Simulation summary

With detailed balance with unit sticking on rev-vdW-DF2, we obtain for SiH2F2(ads) on Si-terminated TiSi2(111), C54 phase (remark: this method missed its lab check on binding energies; some starts fell apart, so it may be short-lived) a log10 k_des(200 °C) in s⁻¹ of 12.0, a log10 k_des(300 °C) in s⁻¹ of 12.6 and a log10 k_des(400 °C) in s⁻¹ of 13.1.
Calculations on WOCl2 adsorbed on W(110) with detailed balance with unit sticking on rev-vdW-DF2 (remark: this method missed its lab check on binding energies; some starts fell apart, so it may be short-lived) yield a log10 k_des(200 °C) in s⁻¹ of -36.0, a log10 k_des(300 °C) in s⁻¹ of -26.5 and a log10 k_des(400 °C) in s⁻¹ of -19.9.